Calculated properties

Crystal	Symmetry	Theory	DOS(EF) [per eV per atom]
Sc₂Ni₂Cu	C2/c	r²SCAN	0.60
Mg2Pd6Ag	P42/mnm	r²SCAN	0.38
SrYBi₂	R3̄m	r2SCAN+rVV10	0.59
LaRh₂Ge₂	P4/nmm	r²SCAN	0.57
ScTi₃N₄	Cmmm	r²SCAN	0.38
ScFeNiAl	F4̄3m	r²SCAN	0.54
MgZr₂Co₃	P4/mmm	r²SCAN	0.38
LaSc₂Ag₂	P4/mbm	r²SCAN	0.91